Simulation summary

crystal	symmetry	system	theory	result
InS	-	ultrathin sheet, uniaxial strain of +1.5% in the sheet plane, transverse to the shortest primitive vector, no Poisson relaxation	TPSS	CBM depth below vacuum 4.37 eV
Ta$_3$VO$_{10}$	Pm, #6	-	vdW-DF-C09	E$_f$ -2.88 eV per atom
FeSi-type RuSi	P213	-	PET-OMat-S (machine-learned potential)	volume per atom 13.3 Å^3/atom
GaAl4P2Sb3	R3m	-2.25% biaxial strain in the (10-10) plane, other dimensions held	PET-MAD-S 1.6 (machine-learned potential)	E(ε) − E(0) 12.68 meV/atom; average in-plane stress (tensile positive) -3.694 GPa